First-principles data

hybrid DFT (HSE06) predicts that ordered Rb0.5K0.5O [C2/c] (uniaxial strain ∥ [001]: +2.25%) has a lattice parameter a of 6.897 Å, a unit-cell parameter b of 7.132 Å, a lattice constant c of 6.839 Å, a theoretical density of 3.098 g/cm^3, an average distance from each atom to its closest neighbor of 2.109 Å and a minimum first-shell distance around K of 2.695 Å. DFT (r2SCAN) gives Pd2PtMg [P4/mmm] a lattice parameter a of 3.952 Å, a lattice constant c of 3.889 Å, a theoretical density of 11.82 g/cm^3 and an average distance from each atom to its closest neighbor of 2.772 Å.